DFT results

According to r2SCAN meta-GGA, triclinic CaEuMg4Cu4 (P-1) has a near-Fermi-level density of states (DOS, window half-width ≈ 0.2 eV) of 0.632 states/eV per atom, a spin polarization ratio near the Fermi energy of 30.77 % and a maximum atom-resolved spin moment of 6.512 μB.
According to r2SCAN meta-GGA, CuInSn2O6 (R3) (+2% uniaxial strain along [11-20], other dimensions held) (remark: doubtful: the average over energy may be far from the value at the Fermi level itself, and can even change the other way) has a near-Fermi-level density of states (DOS, window half-width ≈ 0.2 eV) of 0.698 states/eV per atom.
At the WC level, orthorhombic PdZn (Pmmn) shows a near-Fermi-level density of states (DOS, window half-width ≈ 0.2 eV) of 0.323 states/eV per atom and an average Fermi velocity of 8.413 10⁵ m/s.
At the DFT (PBEsol) level, Co7Si (Fm-3m) shows a near-Fermi-level density of states (DOS, window half-width ≈ 0.2 eV) of 1.280 states/eV per atom, a spin polarization ratio near the Fermi energy of -56.00 % and a maximum atom-resolved spin moment of 1.553 μB.
According to r2SCAN meta-GGA, Mg4RhPd2Ag (R-3m) (+2% biaxial strain in the (0001) plane) has a near-Fermi-level density of states (DOS, window half-width ≈ 0.2 eV) of 0.409 states/eV per atom, a strain energy per atom of 7.977 meV per atom and an average in-plane normal stress (+ tensile, − compressive) of 3.954 GPa.
At the SG4 level, rhombohedral WHf2Si2C5 (R3m) shows a near-Fermi-level density of states (DOS, window half-width ≈ 0.2 eV) of 0.258 states/eV per atom.
At the r2SCAN meta-GGA level, cubic HfAuAg4 (F-43m) shows a near-Fermi-level density of states (DOS, window half-width ≈ 0.2 eV) of 0.496 states/eV per atom.
According to BEEF-vdW, orthorhombic Zr2NbRh2 (Immm) (with the lattice vectors of Zr2NbCo2) has a near-Fermi-level density of states (DOS, window half-width ≈ 0.2 eV) of 0.861 states/eV per atom.
According to r2SCAN meta-GGA, monoclinic Co5Ir2 (C2/m) has a near-Fermi-level density of states (DOS, window half-width ≈ 0.2 eV) of 0.977 states/eV per atom, a spin polarization ratio near the Fermi energy of -54.70 % and a maximum atom-resolved spin moment of 1.956 μB.
At the r2SCAN meta-GGA level, IrGe2 (Fm-3m) shows a near-Fermi-level density of states (DOS, window half-width ≈ 0.2 eV) of 0.401 states/eV per atom, an average Fermi velocity of 7.454 10⁵ m/s, a VRH shear modulus G of 25.79 GPa, a VRH-averaged elastic modulus E of 73.39 GPa, an elastic constant C11 of 186.3 GPa and an elastic constant C12 of 144.1 GPa.
According to HSE06 hybrid DFT, orthorhombic Mn3PdNi4 (Pmm2) (remark: not the ground state) has a near-Fermi-level density of states (DOS, window half-width ≈ 0.2 eV) of 0.314 states/eV per atom, a spin polarization ratio near the Fermi energy of -28.31 % and a maximum atom-resolved spin moment of 3.920 μB.
At the r2SCAN meta-GGA level, Sr2Zn3Al (P-6m2) (+2% biaxial strain in the (11-20) plane) shows a near-Fermi-level density of states (DOS, window half-width ≈ 0.2 eV) of 0.606 states/eV per atom.